{"formula": "Rb2CdSnTe4", "sg": "I-42m", "xc": "DFT-r2SCAN", "ρ [g cm⁻³]": 5.07, "formation energy with respect to competing phases [meV atom⁻¹]": -26, "cohesive energy E_c [eV/atom]": 2.67}
{"formula": "AgGaTe3Zn", "sg": "Cm", "xc": "DFT-r2SCAN", "ρ [g cm⁻³]": 5.77, "formation energy with respect to competing phases [meV atom⁻¹]": 16, "cohesive energy E_c [eV/atom]": 2.73}
{"formula": "Mo4Na5O16Tb", "sg": "I4_1/a", "xc": "DFT-r2SCAN", "ρ [g cm⁻³]": 4.12, "formation energy with respect to competing phases [meV atom⁻¹]": -2}
{"formula": "HgIn2Se3", "sg": "P3m1", "xc": "r2SCAN+rVV10", "ρ [g cm⁻³]": 6.19, "formation energy with respect to competing phases [meV atom⁻¹]": 126, "cohesive energy E_c [eV/atom]": 2.78, "density of states at the Fermi level [per eV per atom]": 0.02}
{"formula": "LuAP (AlLuO3)", "xc": "DFT-r2SCAN", "ρ [g cm⁻³]": 8.37, "formation energy with respect to competing phases [meV atom⁻¹]": 8, "cohesive energy E_c [eV/atom]": 6.90, "measured": "density = 8.34 g/cm³ (perovskite, single crystal)"}
{"formula": "Bi3InTe4", "sg": "Pm", "xc": "r2SCAN+rVV10", "ρ [g cm⁻³]": 7.67, "formation energy with respect to competing phases [meV atom⁻¹]": 29, "cohesive energy E_c [eV/atom]": 2.79, "density of states at the Fermi level [per eV per atom]": 0.15}
{"formula": "Mg7MoPr24", "sg": "P4/mmm", "xc": "DFT-r2SCAN", "ρ [g cm⁻³]": 5.87, "formation energy with respect to competing phases [meV atom⁻¹]": 96, "density of states at the Fermi level [per eV per atom]": 1.10}
{"formula": "RbEr(SeO3)Cl2", "sg": "P21/c", "xc": "DFT-r2SCAN", "ρ [g cm⁻³]": 3.95, "formation energy with respect to competing phases [meV atom⁻¹]": -1}
{"formula": "CdPPd5", "sg": "P4/mmm", "xc": "DFT-r2SCAN", "ρ [g cm⁻³]": 10.34, "formation energy with respect to competing phases [meV atom⁻¹]": -32, "cohesive energy E_c [eV/atom]": 4.05, "density of states at the Fermi level [per eV per atom]": 0.30}
{"formula": "Al2Cd2O5", "sg": "R3m", "xc": "DFT-r2SCAN", "ρ [g cm⁻³]": 5.68, "formation energy with respect to competing phases [meV atom⁻¹]": 247, "cohesive energy E_c [eV/atom]": 4.76}
{"formula": "AlHf2Mn8Nb", "sg": "P3m1", "xc": "DFT-r2SCAN", "ρ [g cm⁻³]": 8.33, "formation energy with respect to competing phases [meV atom⁻¹]": 41, "cohesive energy E_c [eV/atom]": 4.18, "density of states at the Fermi level [per eV per atom]": 0.52}
{"formula": "I4Sn", "sg": "P2_1/c", "xc": "r2SCAN+rVV10", "ρ [g cm⁻³]": 4.62, "formation energy with respect to competing phases [meV atom⁻¹]": -86, "cohesive energy E_c [eV/atom]": 2.26, "measured": "I4Sn (Pa-3): density = 4.47 g/cm³ (273 K), cohesive energy = 1.91 eV per atom (heats of formation)"}
{"formula": "HoAuSeS", "sg": "P3m1", "xc": "r2SCAN+rVV10", "ρ [g cm⁻³]": 8.25, "formation energy with respect to competing phases [meV atom⁻¹]": 198}
{"formula": "CdSb4Se7", "sg": "C2/m", "xc": "r2SCAN+rVV10", "ρ [g cm⁻³]": 5.87, "formation energy with respect to competing phases [meV atom⁻¹]": 18, "cohesive energy E_c [eV/atom]": 2.96}
{"formula": "Al2BaO4", "sg": "P2_1/c", "xc": "DFT-r2SCAN", "ρ [g cm⁻³]": 4.09, "formation energy with respect to competing phases [meV atom⁻¹]": 6, "cohesive energy E_c [eV/atom]": 6.26, "measured": "Al2BaO4 (P63): density = 3.99 g/cm³"}
{"formula": "Mn2NdSi2", "sg": "I4/mmm", "xc": "DFT-r2SCAN", "ρ [g cm⁻³]": 5.80, "formation energy with respect to competing phases [meV atom⁻¹]": -82, "density of states at the Fermi level [per eV per atom]": 0.63}
{"formula": "O5Ti3", "sg": "Cmcm", "xc": "DFT-r2SCAN", "ρ [g cm⁻³]": 4.02, "formation energy with respect to competing phases [meV atom⁻¹]": 4, "cohesive energy E_c [eV/atom]": 6.75, "density of states at the Fermi level [per eV per atom]": 0.33, "measured": "O5Ti3 (monoclinic, C2/m): density = 4.24 g/cm³ (theoretical density), cohesive energy = 6.5978 eV per atom (0 K)"}
{"formula": "Au2Pt", "sg": "P-3m1", "xc": "DFT-r2SCAN", "ρ [g cm⁻³]": 19.56, "formation energy with respect to competing phases [meV atom⁻¹]": 15, "cohesive energy E_c [eV/atom]": 4.13, "density of states at the Fermi level [per eV per atom]": 0.41}
{"formula": "Mg8O16V5", "sg": "P-1", "xc": "r2SCAN+U", "ρ [g cm⁻³]": 3.98, "formation energy with respect to competing phases [meV atom⁻¹]": 62}
{"formula": "Ba2VN3", "sg": "Cmce", "xc": "DFT-r2SCAN", "ρ [g cm⁻³]": 5.51, "formation energy with respect to competing phases [meV atom⁻¹]": -181, "cohesive energy E_c [eV/atom]": 5.14}
{"formula": "CuInI4", "sg": "I-4", "xc": "r2SCAN+rVV10", "ρ [g cm⁻³]": 5.06, "formation energy with respect to competing phases [meV atom⁻¹]": -3, "cohesive energy E_c [eV/atom]": 2.55}
{"formula": "BrNi2Te4", "sg": "C2/m", "xc": "r2SCAN+rVV10", "ρ [g cm⁻³]": 7.01, "cohesive energy E_c [eV/atom]": 3.27, "density of states at the Fermi level [per eV per atom]": 0.423}
{"formula": "NiAs-type SbTi", "xc": "DFT-PBEsol", "ρ [g cm⁻³]": 6.61, "formation energy with respect to competing phases [meV atom⁻¹]": 61, "density of states at the Fermi level [per eV per atom]": 0.94}
{"formula": "K6CdTe4", "sg": "P63mc", "xc": "r2SCAN+rVV10", "ρ [g cm⁻³]": 3.29, "formation energy with respect to competing phases [meV atom⁻¹]": -29, "cohesive energy E_c [eV/atom]": 2.69}